First-principles data

According to GGA-PBEsol, C1 Hf1 N1 V1 (R3m, no. 160) (uniaxial strain ∥ [1-100]: -1%) has a cell parameter a of 3.055 Å, a c-axis lattice parameter of 14.97 Å, a volumetric mass density of 10.45 g/cm³, a mean NN distance of 2.124 Å, a shortest N nearest-neighbour distance of 2.131 Å and a d_max from N to its first coordination shell of 2.216 Å.
According to GGA-PBE, CdZnTe2 (P-4m2) (-3% biaxial strain in the (001) plane) has a volume of 32 Å³/atom.
At the GGA-PBEsol level, Nb2 Pd3 S8 (Pbam, no. 55) (lattice parameters set to Pd3Nb2Se8 values) (remark: doubtful: a control may not isolate what it is meant to, or may not be quite as described) shows a directionally averaged hole effective mass (harmonic mean) of 0.864 m₀.
At the GGA-PBEsol level, As1 Ga1 Lu1 P1 (Pmm2, no. 25) (biaxially strained by +1.6% in the (010) plane, cell otherwise fixed) shows a mean NN distance of 2.513 Å, a shortest Lu nearest-neighbour distance of 2.652 Å and a d_max from Lu to its first coordination shell of 2.723 Å.
At the HSE06@PBE level, ordered ZrS1.5Se0.5 (P3m1, no. 156) shows a calculated bandgap energy of 1.3 eV.
At the PET-MAD-S 1.6 (machine-learned potential) level, Ag1 As1 K2 (P63/mmc, no. 194) shows an enthalpy of formation of -0.4 eV per atom.
According to GGA-PBEsol, Co3 Ru1 Si8 (Cmmm, no. 65) has an enthalpy of formation of -0.5 eV per atom.
According to GGA-PBEsol, I2 In1 Na1 O6 (Pc, no. 7) (under biaxial strain of -0.75% in the (001) plane) has a d_max from In to its first coordination shell of 2.179 Å and a lattice strain perpendicular to the (001) planes of 0.494 %.
At the mBJ level, Li2 Nb1 O6 Ta1 (P4/m, no. 83) shows a calculated bandgap energy of 3.1 eV.
At the MACE-MPA-0 (machine-learned potential) level, ordered Sn0.625Ge0.375 (Cm, no. 8) (Cm-ordered, unlike-pair fraction 50%) shows a volume of 31 Å³/atom.
According to PET-OMAD-S (machine-learned potential), Li2 O1 (Pn-3m, no. 224) has a frequency of the lowest Γ-point optical mode (negative values denote imaginary frequencies) of -85.18 cm-1.
At the PBE+U level, Cs2 Cu1 F12 Mn3 (R-3m, no. 166) shows a largest single-site spin moment (m_max) of 4.150 μ_B.
At the WC level, Ga2 S2 Te1 (I41md, no. 109) shows a calculated smallest valence-to-conduction band gap at the same k-point of 1.957 eV.
At the DFT-LDA level, Pb2ZrGeN4 (Cm) shows a directionally averaged hole effective mass (harmonic mean) of 0.711 m₀.
According to r²SCAN, Mg4 O8 Si1 Ti1 (F-43m, no. 216) has a bulk modulus B of 175 GPa.
At the PET-OMAD-S (machine-learned potential) level, Cd1 Hg2 Te3 (Cm, no. 8) (remark: without LO-TO splitting) shows a maximum zone-center phonon frequency (no LO-TO splitting) of 150 cm-1.